First-principles data

LAK + Boltzmann transport with a constant mean free path gives Ni13In9 [C2/m] (r2SCAN structure, axes b < c < a) (remark: the same calculation in r2SCAN missed its lab check) an ordinary weak-field Hall coefficient at 295 K (negative if electron-like) (averaged over directions) of -0.826 ×10⁻¹⁰ m³/C. ωB97M(2)//PBE0-D3(BJ) predicts that the gas-phase reaction SnH2Br2 → SnHBr2 + H has a bond dissociation enthalpy at 298 K of 299.2 kJ/mol. r2SCAN with HSE06 band edges predicts that Fe on the Mg site in rutile MgF2 [P42/mnm, no. 136] (remark: this method missed its lab check on levels) has a zero phonon line (electron capture at charge +1) of 5.03 eV, a relaxation energy (electron capture at charge +1) of 1.65 eV, a mean phonon energy (electron capture at charge +1) of 66 meV, a lower bound on the Huang Rhys factor (electron capture at charge +1) of 25.1, a classical barrier to nonradiative capture (electron capture at charge +1) of 1.73 eV and an emission width at 300 K (electron capture at charge +1) of 0.84 eV. optB88-vdW//rev-vdW-DF2 predicts that the reaction AlH2(N(CH3)2)* → AlH2* + N(CH3)2* on Al-terminated θ-CuAl2(001) (remark: the same calculation in rev-vdW-DF2 missed its lab check) has an activation barrier from the adsorbed reactant of 0.96 eV and an energy of the transition state relative to the gas-phase reactant of -1.35 eV. HSE06+rVV10 on r2SCAN+rVV10 geometries gives one Ru atom on free-standing monolayer 1T-PtSe2 with one Pt vacancy (remark: the same calculation in r2SCAN+rVV10 missed its lab check; a much deeper state that heals the lattice may be missing; a lower state that displaces an atom of the sheet isn't counted) a binding energy (at its deepest site, against the free atom, positive if bound) of 6.26 eV and an energy relative to an adatom on the pristine sheet (at its deepest site) of -3.72 eV. HSE06 ΔSCF on r2SCAN+rVV10 geometries gives a surface O atom (bonded to Si, and to Si of the adsorbate; 0.1 Å below the adsorbate-free surface's top heavy atom) beside the adsorbed product of the step O-H* + SiMe3(NMe2) → O-SiMe3* + HNMe2 on dried amorphous SiO2 surface with strained, exposed Si and a free OH density of 1.4 nm⁻² (areal coverage of 0.69 per square nanometer) (remark: its lab check passed, but had no case like this; one small patch, and a learned potential made the glass; the surface is metastable, as it has a lower form; the product may have lower forms) a core-level O 1s binding energy (from the vacuum level of the adsorbate-free surface, calibrated to one measured line) of 537.33 eV and a core-level O 1s binding-energy shift (relative to the substrate's own line) of -0.83 eV. optB88-vdW//rev-vdW-DF2 predicts that surface-bound SiF3N(CH3)2 on (210)-oriented HfSi (silicon termination, axial lengths b < c < a) (remark: the same calculation in rev-vdW-DF2 missed its lab check) has an adsorption energy (negative if bound) of -1.02 eV and a formation energy (against CH4(g), NH3(g), SiH4(g), HF(g) and H2(g)) of -3.80 eV. ωB97M-V//ωB97X-D3(BJ) gives the gas-phase dissociative ionization e⁻ + Nb(NtBu)Cl2 → NbCl2 + NtBu⁺ (rearranged) + 2 e⁻ (remark: not checked against measurements) a thermochemical threshold energy at 0 K of 11.26 eV. HSE06 on r2SCAN geometries predicts that an O atom (neighbours Ga at 1.82 Å (which has 3 O), Zn at 1.94 Å (4 O), Zn at 2.02 Å (4 O); 5.92 Å from the defect) at an O vacancy holding one H (charge 0; as H on metal; the missing O was bonded to 1 Ga and 3 Zn; nearest metals Ga at 1.7 Å, Zn at 2.2 Å, Zn at 2.3 Å, Zn at 2.7 Å and Zn at 3.3 Å) in amorphous Ga-Zn oxide (Ga:Zn = 1:5) (remark: a learned potential made the glass; it may ionize in a larger cell; this form is never the stable one in HSE06) has a net s spin on the atom (in its PAW sphere) of 0.006 electrons and a net p spin on the atom (in its PAW sphere) of 0.084 electrons. PBE0-D3(BJ)//ωB97X-D3(BJ) predicts that the gas-phase dissociative electron attachment e⁻ + nOctSH → CH3CH2CH2CH2CH2CH2CH2CH2S + H⁻ (parent molecule: 1-octanethiol) (remark: not checked against measurements) has a thermochemical threshold energy at 0 K of 2.96 eV. a mean-field microkinetic model on r2SCAN+rVV10//rev-vdW-DF2 (worse than guessing on published processes) predicts that thermal ALD of Mo3Si on Si-terminated Mo3Si(110) from MoI4, then Si2Cl6, then H2 (doses: 10 Pa for 2 s then 100 Pa for 10 s then 100 Pa for 10 s, with 5 s purges) (remark: this model missed its lab check; growth from the precursor alone may be false; a dose's limit may be the assumed depth at some temperatures) has a lowest temperature of the ALD window (scanned from 50 to 400 °C) of 175 °C and a highest temperature of the ALD window (scanned from 50 to 400 °C) of 200 °C. r2SCAN+rVV10 predicts that the etch step H(g) → H (on the site's own Si), with the surface's Si-Si (the named bond) parted (the first reaction of H• near the Si-Si back bond of (*Si)2SiCl2; once the site has reacted with 1 Cl2) on Si(111), with one Cl on each top Si atom (1.15 nm² cell) (remark: an adsorbed atom starts beneath the surface; includes the strain of a crowded layer) has a zero-point correction to the activation barrier (from the adsorbed state) of 0.02 eV, a zero-point correction to the transition-state energy (relative to the separated reactants) of 0.04 eV and a zero-point correction to the adsorption energy before reaction of 0.03 eV. hybrid DFT (HSE06) gives LuHCl [R-3m] (r2SCAN structure) (remark: without dispersion, so weakly bound layers or chains may lie too far apart) a mean Fermi velocity of 4.28 ×10⁵ m/s. RPBE//rev-vdW-DF2 predicts that dissociation of adsorbed HF into F* and H* on Mo(110) at a F precoverage of 10.7 nm⁻² (1.12 nm² surface supercell) (remark: not checked against measurements; an adsorbed state may be short-lived; the layer rearranges into a higher form than its reference, and a lower one may exist; the layer has a lower arrangement that the search missed) has a reaction energy (each species adsorbed separately) of -1.16 eV. PBE0-D3(BJ)//ωB97X-D3(BJ) gives the vapor-phase exchange reaction of IrF6 with SiH3N(CH3)2 yielding Ir(N(CH3)2)F5 and SiH3F (remark: not checked against measurements; spin-contaminated; strong spin-orbit coupling is left out) a reaction enthalpy at 298 K of -247.7 kJ/mol. LC-ωPBE-D3(BJ)/SMD//B3LYP-D4 predicts that the aqueous cleavage of the Si-Si bond of SiH(OH)-Si on an edge of a ten-atom cage cut from silicon and capped with H, as on a (100) face (a cluster model of silicon) by OH⁻ (3 further explicit waters, etchant at 1 mol/L, associative path) (remark: this method missed its lab check) has a Gibbs energy barrier at 25 °C (largest rise from the reactants or any minimum reached first) of 59.9 kJ/mol and a log10 of the Eyring rate per bond in s⁻¹ (25 °C, 1 mol/L of etchant) of 2.3. HSE06 on r2SCAN geometries gives an O atom (bonded to 2 Ga and 1 Zn; 3.37 Å from the defect) at interstitial H (charge -1; as H on metal; nearest metals Zn at 1.7 Å, Zn at 1.8 Å, In at 3.1 Å, In at 3.4 Å and Zn at 3.7 Å) in low-density amorphous InGaZnO4 (5.24 g/cm³) (remark: such values missed their lab check; a learned potential made the glass; the structure isn't a minimum in HSE06; usually not the lowest form at this charge; includes a lasting rearrangement of the glass) a quadrupole coupling C_Q of ¹⁷O of 5.52 MHz. DFT (r2SCAN) gives an O atom (bonded to 2 Ga and 1 Zn; to 2 Ga and 2 Zn without the defect; 2.45 Å from the defect) at an O vacancy holding one H (charge +1; as H on metal; the missing O was bonded to 1 Ga and 3 Zn; nearest metals Ga at 1.8 Å, Zn at 1.9 Å, Zn at 2.4 Å, Zn at 3.0 Å and Zn at 3.2 Å) in amorphous oxide of Ga and Zn in the atomic ratio 1:2 (remark: such values missed their lab check; a learned potential made the glass) a quadrupole coupling C_Q of ¹⁷O of 5.49 MHz and a field-gradient asymmetry η of 0.46. r2SCAN+rVV10 predicts that the Fe(001)/P4mm-BaTiO3(001)/Fe(001) junction in short circuit (17 cation planes thick, ending in BaO, bcc Fe strained to fit the film, abrupt single-domain model, planes counted from the interface that the polarization points away from) (remark: not checked against measurements) has an out-of-plane polar cation-anion offset in cation plane 7 of 0.10 Å, an out-of-plane polar cation-anion offset in cation plane 8 of 0.12 Å, an out-of-plane polar cation-anion offset in cation plane 9 of 0.09 Å, an out-of-plane polar cation-anion offset in cation plane 10 of 0.10 Å, an out-of-plane polar cation-anion offset in cation plane 11 of 0.06 Å and an out-of-plane polar cation-anion offset in cation plane 12 of 0.06 Å. r2SCAN+rVV10 gives the reaction Ru(tmm)(CO)3 → C7H5O3Ru* + H* (by C-H scission; Ru(tmm)(CO)3 = tricarbonyl(trimethylenemethane)ruthenium) at a full inhibitor layer of aniline (bound by aniline → C6H6N* + ½ H2; 2.0 per nm²), less one molecule per cell, on Co(0001) (clean surface) (1.47 nm² surface unit cell) (remark: not checked against measurements; other bonds change too; the inhibitors move aside, over an unknown barrier; the top may be a constrained point on the way into the layer) a transition-state energy (relative to the separated reactants) of 0.02 eV and a shift of the transition-state energy by the inhibitor (inhibited less uninhibited surface, each at its best site) of 2.41 eV. one-shot HSE06 on r2SCAN+rVV10 orbitals and geometries gives a free-standing (001)-oriented anatase TiO2 film (I41/amd, 8 cation layers thick) (pristine surface) (remark: not checked against measurements; these methods wrongly put other TiO2 phases below rutile) an energy relative to the bulk rutile (P42/mnm) phase of 150.5 meV per cation and an energy of the crystal that it was cut from relative to the bulk rutile (P42/mnm) phase of -90.5 meV per cation. r2SCAN+rVV10 gives a zero-bias junction of w-GaN(0001) with Si-terminated NiSi2(111) on both sides (8 cation planes thick, fluorite-type NiSi2 strained to fit the film, abrupt single-domain model, at the interface that the polarization points away from) (remark: not checked against measurements) an areal density of contacts from the film's Ga to the electrode's Si of 2.9 per nm², a shortest length of contacts from the film's Ga to the electrode's Si of 2.79 Å and a mean length of contacts from the film's Ga to the electrode's Si of 2.79 Å. B2GP-PLYP-D3(BJ)//ωB97X-D3(BJ) predicts that the gas-phase dissociation Zr(MeCp)2Me(OMe) → Zr(MeCp)Me(OMe) + MeCp (remark: not checked against measurements) has a bond dissociation energy at 0 K of 4.13 eV. PBE0-D3(BJ) on r2SCAN+rVV10 geometries gives one Kr atom in amorphous Al2O3 (at one cell's lowest site, centred 2.48 Å from the nearest atom of the undisturbed glass, closest contact Kr to O 2.71 Å) (remark: not checked against measurements; a learned potential made the glass) a solution energy (from the free gas, negative if bound) of 1.12 eV. PBE0-D3(BJ)//ωB97X-D3(BJ) gives the gas-phase dissociation IrO → Ir + O (remark: not checked against measurements; includes a large, rough spin-orbit shift; a ground state's spin is unsure) a bond dissociation energy at 0 K of 4.57 eV. DFT (r2SCAN) predicts that B substituting for Si at the coincidence interface of Si-terminated NiSi2(111) with Ti-terminated TiN(111) (0.88 nm² of interface per solute atom, surface cell ratio 7:12, relative rotation 10.9°, residual TiN strain -2.8% / -2.8%) (remark: this method missed its lab check; an idealized interface, with no sites tried inside the TiN; the conductor would break within itself first) has a Rice-Wang change in the work of separation per solute atom (negative if embrittling) (solute on the NiSi2 fracture surface) of 0.61 eV and a change in the work of separation per area (solute on the NiSi2 fracture surface) of 0.11 J/m². collision-limit rate theory on ωB97M-V//ωB97X-D3(BJ) predicts that the vapor-phase reaction of CoCl2(TMEDA) with AlH3 to form CoHCl(TMEDA) and AlH2Cl (tmeda: tetramethylethylenediamine) (remark: not checked against measurements; no saddle was found, and the real rate may be far lower; the pair may be trapped as a complex) has a log10 of an upper bound on the rate constant in cm³ molecule⁻¹ s⁻¹ (100 °C, high-pressure limit) of -10.7, a log10 of an upper bound on the rate constant in cm³ molecule⁻¹ s⁻¹ (200 °C, high-pressure limit) of -10.1, a log10 of an upper bound on the rate constant in cm³ molecule⁻¹ s⁻¹ (300 °C, high-pressure limit) of -9.8 and a log10 of an upper bound on the rate constant in cm³ molecule⁻¹ s⁻¹ (400 °C, high-pressure limit) of -9.6. DD-PBE0 on HSE06 geometries predicts that a vacancy of Sn in rutile SnO2 [P42/mnm] (charge -3, spin 1/2, about C1 symmetry, nucleus: Sn with 6 O at 2.06 to 2.07 Å, 3.56 Å from the atom with the most spin) (remark: the isotropic part lacks core polarization) has an isotropic ¹¹⁹Sn hyperfine coupling a of 23.4 MHz and an axial ¹¹⁹Sn hyperfine coupling b (A∥ = a + 2b) of -0.88 MHz. LAK on r2SCAN geometries predicts that Tl-doped Si (Fd-3m, 7.7×10²⁰ cm⁻³, 1.56 at.% substitutional Tl) (periodically doped with neutral impurities, r2SCAN cell parameters from before doping, excluding SOC) (remark: not checked against measurements) has a shift of the valence band edge on doping (aligned at the host's cores) of 0.275 eV, a spectral weight kept by the valence band edge of 74 %, a share of the valence band edge on Tl of 12 %, a shift of the conduction band edge on doping (aligned at the host's cores) of 0.049 eV, a spectral weight kept by the conduction band edge of 97 % and a share of the conduction band edge on Tl of 1.6 %. rev-vdW-DF2 predicts that *CH2C(CH2)O + *O → *CH2C(CH)O + *OH on Ru(10-15) (remark: not checked against measurements) has a reaction energy (each species adsorbed separately) of 0.23 eV. B2GP-PLYP-D3(BJ)//ωB97X-D3(BJ) predicts that the gas-phase dissociative electron attachment e⁻ + In(O2CH)2 → In(O2CH) + O2CH⁻ (remark: not checked against measurements) has a thermochemical threshold energy at 0 K of -1.36 eV. PBEsol + non-self-consistent spin-orbit coupling on rescaled r2SCAN geometries predicts that a freestanding (10-10) thin film (t = 0.76 nm) of TaN [P-6m2, no. 187] (6 atomic layers thick, inequivalent surfaces, Ta termination on top) has a density of states at the Fermi level of 0.359 states/(eV atom).